crystal, space group, functional, result
rhombohedral CdHgSeTe, #160, r²SCAN, cell length a 4.510 Å; lattice parameter c 22.01 Å; D_calc 6.677 g cm⁻³; mean nearest-neighbor separation 2.707 Å; minimum distance between any two atoms 2.647 Å
tetragonal IrPt6Pd, #123, r²SCAN, cell length a 3.935 Å; lattice parameter c 7.822 Å
trigonal Hf3Ti3C2N4, #156, r²SCAN, cell length a 3.137 Å; lattice parameter c 15.28 Å
Ru9Ir7, P3m1, r²SCAN, cell length a 2.717 Å; lattice parameter c 34.57 Å